| crystal | system | functional | remark | quadrupole coupling C_Q of ¹⁷O [MHz] | field-gradient asymmetry η |
|---|---|---|---|---|---|
| amorphous InGaZnO4 of low density (4.75 g/cm³) | O atom (bonded to 1 In and 2 Ga; 3.97 Å from the defect) at interstitial H (charge -1; as a hydroxyl; nearest metals Zn at 2.6 Å, In at 2.8 Å, In at 2.8 Å, Zn at 2.9 Å and Zn at 3.1 Å) | r2SCAN | such values missed their lab check; a learned potential made the glass; it may ionize in a larger cell; metals trap two of the electrons, and in HSE06 such forms are almost never as stable as charge +1 | 5.35 | 0.60 |